First-principles data

a collision-limit estimate on PBE0-D3(BJ) predicts that the gas-phase reaction Ni(PF3)3 → Ni(PF3)2 + PF3 (remark: not checked against measurements) has an upper-limit estimate of log10(k_∞ / s⁻¹) at T = 200 °C of 1.9, an upper-limit estimate of log10(k_∞ / s⁻¹) at T = 300 °C of 4.9 and an upper-limit estimate of log10(k_∞ / s⁻¹) at T = 400 °C of 6.9.
a collision-limit estimate on CCSD(T)//PBE0-D3(BJ) predicts that the gas-phase reaction WOCl4(NH3) → WOCl4 + NH3 (remark: not checked against measurements) has an upper-limit estimate of log10(k_∞ / s⁻¹) at T = 200 °C of 6.7, an upper-limit estimate of log10(k_∞ / s⁻¹) at T = 300 °C of 8.5 and an upper-limit estimate of log10(k_∞ / s⁻¹) at T = 400 °C of 9.7.
a collision-limit estimate on r2SCAN-D4//PBE0-D3(BJ) gives the gas-phase reaction Cu(hfac)(NCMe) → Cu(hfac) + MeCN (NCMe: acetonitrile, hfac: hexafluoroacetylacetonato) (remark: not checked against measurements) an upper-limit estimate of log10(k_∞ / s⁻¹) at T = 200 °C of -1.1, an upper-limit estimate of log10(k_∞ / s⁻¹) at T = 300 °C of 2.1 and an upper-limit estimate of log10(k_∞ / s⁻¹) at T = 400 °C of 4.3.
a collision-limit estimate on CCSD(T)//PBE0-D3(BJ) gives the gas-phase reaction Hf(tBu)(OMe)3 → Hf(OMe)3 + tBu (remark: not checked against measurements) an upper-limit estimate of log10(k_∞ / s⁻¹) at T = 200 °C of -9.9, an upper-limit estimate of log10(k_∞ / s⁻¹) at T = 300 °C of -4.6 and an upper-limit estimate of log10(k_∞ / s⁻¹) at T = 400 °C of -0.8.
a collision-limit estimate on r2SCAN-D4//PBE0-D3(BJ) gives the gas-phase reaction MnCp(CO)2(NMe3) → MnCp(CO)(NMe3) + CO (remark: not checked against measurements; a ground state's spin is unsure) an upper-limit estimate of log10(k_∞ / s⁻¹) at T = 200 °C of -2.4 and an upper-limit estimate of log10(k_∞ / s⁻¹) at T = 300 °C of 1.5.
a collision-limit estimate on ωB97M(2)//PBE0-D3(BJ) gives the gas-phase reaction Pt(CO)3(CNMe) → Pt(CO)2(CNMe) + CO (CNMe: methyl isocyanide) (remark: not checked against measurements) an upper-limit estimate of log10(k_∞ / s⁻¹) at T = 300 °C of 12.9.
a collision-limit estimate on ωB97M(2)//PBE0-D3(BJ) gives the gas-phase reaction Ti(OH)(OMe)3 → Ti(OH)(OMe)2 + OMe (remark: not checked against measurements) an upper-limit estimate of log10(k_∞ / s⁻¹) at T = 200 °C of -24.3.
a collision-limit estimate on r2SCAN-D4//PBE0-D3(BJ) gives the gas-phase reaction MoCl4(NCMe)2 → MoCl4(NCMe) + MeCN (NCMe: acetonitrile) (remark: not checked against measurements) an upper-limit estimate of log10(k_∞ / s⁻¹) at T = 200 °C of 12.0.
a collision-limit estimate on CCSD(T)//PBE0-D3(BJ) predicts that the gas-phase reaction MgCp(SiMe3) → MgCp + SiMe3 (remark: not checked against measurements) has an upper-limit estimate of log10(k_∞ / s⁻¹) at T = 400 °C of -1.1.
a collision-limit estimate on r2SCAN-D4//PBE0-D3(BJ) predicts that the gas-phase reaction [ZnMeF]2 → 2 ZnMeF (remark: not checked against measurements) has an upper-limit estimate of log10(k_∞ / s⁻¹) at T = 200 °C of 4.1, an upper-limit estimate of log10(k_∞ / s⁻¹) at T = 300 °C of 6.3 and an upper-limit estimate of log10(k_∞ / s⁻¹) at T = 400 °C of 7.9.
a collision-limit estimate on PBE0-D3(BJ) predicts that the gas-phase reaction GaMe2(iPr) → GaMe2 + iPr (remark: not checked against measurements) has an upper-limit estimate of log10(k_∞ / s⁻¹) at T = 400 °C of -1.0.
a collision-limit estimate on PBE0-D3(BJ) gives the gas-phase reaction Ag(hfac)(CNMe) → Ag(hfac) + CNMe (CNMe: methyl isocyanide, hfac: hexafluoroacetylacetonato) (remark: not checked against measurements) an upper-limit estimate of log10(k_∞ / s⁻¹) at T = 200 °C of 0.6.
a collision-limit estimate on CCSD(T)//PBE0-D3(BJ) predicts that the gas-phase reaction ZnCl2(NCMe) → ZnCl2 + MeCN (NCMe: acetonitrile) (remark: not checked against measurements) has an upper-limit estimate of log10(k_∞ / s⁻¹) at T = 200 °C of 8.6, an upper-limit estimate of log10(k_∞ / s⁻¹) at T = 300 °C of 9.8 and an upper-limit estimate of log10(k_∞ / s⁻¹) at T = 400 °C of 10.7.
a collision-limit estimate on PBE0-D3(BJ) gives the gas-phase reaction Mo(CO)5(NMe3) → Mo(CO)4(NMe3) + CO (remark: not checked against measurements) an upper-limit estimate of log10(k_∞ / s⁻¹) at T = 200 °C of 1.1.
a collision-limit estimate on PBE0-D3(BJ) gives the gas-phase reaction Ti(C5Me5)H3 → Ti(C5Me5)H2 + H (remark: not checked against measurements; a structure keeps a stray imaginary mode) an upper-limit estimate of log10(k_∞ / s⁻¹) at T = 200 °C of -8.1, an upper-limit estimate of log10(k_∞ / s⁻¹) at T = 300 °C of -3.7 and an upper-limit estimate of log10(k_∞ / s⁻¹) at T = 400 °C of -0.5.
a collision-limit estimate on r2SCAN-D4//PBE0-D3(BJ) gives the gas-phase reaction LaCp2(NMe2) → LaCp2 + NMe2 (remark: not checked against measurements) an upper-limit estimate of log10(k_∞ / s⁻¹) at T = 200 °C of -14.7, an upper-limit estimate of log10(k_∞ / s⁻¹) at T = 300 °C of -8.6 and an upper-limit estimate of log10(k_∞ / s⁻¹) at T = 400 °C of -4.4.
a collision-limit estimate on CCSD(T)//PBE0-D3(BJ) gives the gas-phase reaction PtBr4 → PtBr3 + Br (remark: not checked against measurements; a ground state's spin is unsure; the program warned about an electronic state) an upper-limit estimate of log10(k_∞ / s⁻¹) at T = 200 °C of 2.2, an upper-limit estimate of log10(k_∞ / s⁻¹) at T = 300 °C of 4.8 and an upper-limit estimate of log10(k_∞ / s⁻¹) at T = 400 °C of 6.5.
a collision-limit estimate on r2SCAN-D4//PBE0-D3(BJ) predicts that the gas-phase reaction [B(SiH3)3]2 → 2 B(SiH3)3 (remark: not checked against measurements) has an upper-limit estimate of log10(k_∞ / s⁻¹) at T = 200 °C of -5.4, an upper-limit estimate of log10(k_∞ / s⁻¹) at T = 300 °C of -1.0 and an upper-limit estimate of log10(k_∞ / s⁻¹) at T = 400 °C of 2.1.
a collision-limit estimate on PBE0-D3(BJ) gives the gas-phase reaction [Ag(iPr-amd)]2 → 2 Ag(iPr-amd) (iPr-amd: N,N'-diisopropylacetamidinato) (remark: not checked against measurements) an upper-limit estimate of log10(k_∞ / s⁻¹) at T = 200 °C of -12.5, an upper-limit estimate of log10(k_∞ / s⁻¹) at T = 300 °C of -6.6 and an upper-limit estimate of log10(k_∞ / s⁻¹) at T = 400 °C of -2.5.
a collision-limit estimate on PBE0-D3(BJ) predicts that the gas-phase reaction Hf(hmds)(OMe)3 → Hf(OMe)3 + hmds (hmds: bis(trimethylsilyl)amido) (remark: not checked against measurements) has an upper-limit estimate of log10(k_∞ / s⁻¹) at T = 200 °C of -28.6, an upper-limit estimate of log10(k_∞ / s⁻¹) at T = 300 °C of -19.9 and an upper-limit estimate of log10(k_∞ / s⁻¹) at T = 400 °C of -13.8.
a collision-limit estimate on r2SCAN-D4//PBE0-D3(BJ) predicts that the gas-phase reaction SnCp2 → SnCp + Cp (remark: not checked against measurements) has an upper-limit estimate of log10(k_∞ / s⁻¹) at T = 200 °C of -8.9, an upper-limit estimate of log10(k_∞ / s⁻¹) at T = 300 °C of -3.9 and an upper-limit estimate of log10(k_∞ / s⁻¹) at T = 400 °C of -0.4.